C4N5O3 (space group P-1), at a pressure of 4.5 GPa by vdW-DF3-opt2 => V/N 9.8 Å³ per atom
CuPtNi2Al2 (space group Amm2) by PET-OMat-S (machine-learned potential) => frequency of the lowest Γ-point optical mode (negative values denote imaginary frequencies) 110.6 1/cm
CaNiO (space group P42/mmc), at the lattice parameters of CaNiN by optB86b-vdW => magnetization M 0.00 μB/atom
HfZrIr2Co2In2 (space group P-4m2), (001) biaxial strain, ε = -1.6% by v2-sregTM => magnetization M 0.25 μB/atom
Au2ZnSiSe2Te2 (space group C2) by DFT-HSE06 => theoretical minimum vertical band gap 1.514 eV, harmonic average of the effective mass of holes over crystal directions 0.967 m0
Na4HgP2 (space group R-3m), ε_[0001] = +0.75%, uniaxial by DFT-PBEsol => mean transverse strain ε_trans -0.131 %
MgCuAgI4 (space group Aem2) by GFN1-xTB (tight binding) => harmonic average of the effective mass of holes over crystal directions 0.942 m0, GH 8.27 GPa, E_VRH 21.13 GPa, highest zone-center phonon frequency of the computed cell 267.5 1/cm, energy relative to the ordered I-4 structure 4.403 meV per atom, VRH Poisson's ratio 0.277
CrAl3 (space group I4/mmm), ε_[001] = -1%, uniaxial by DFT-r2SCAN (remark: not the ground state; doubtful) => orbital magnetic moment of the most magnetic element -0.004 μB, strain energy per atom 0.826 meV per atom, uniaxial stress (tension positive) -1.821 GPa
B1 ZnO by HSEsol => theoretical electronic band gap 2.64 eV; vs lab value: ZnO (P63mc): band gap = 3.34 eV
Tl3WO3F3 (space group R3), at a pressure of 2 GPa by DD-r2SCANH => theoretical minimum vertical band gap 5.540 eV
AuVSe2 (space group R-3m), at 15 GPa by DFT-PBEsol => V/N 16.3 Å³ per atom
PbSi4O9 (space group P-6c2) by WC (remark: doubtful: it includes the strain energy of another functional's geometry) => ΔEf -2.52 eV atom⁻¹
In2CN2O2 (space group P63/mmc) by BLYP (remark: doubtful: it includes the strain energy of another functional's geometry) => ΔEf -0.69 eV atom⁻¹
Li2SnGeSe4 (space group I-42m) by DFT-PBEsol => ΔEf -0.67 eV atom⁻¹
La2Si2O7 (space group C2/m), at the lattice parameters of Gd2Si2O7 by DFT-HSE06 => theoretical minimum vertical band gap 6.677 eV
SrPdSn2 (space group Cmcm) by HSEsol => frequency of the lowest Γ-point optical mode (negative values denote imaginary frequencies) 45.65 1/cm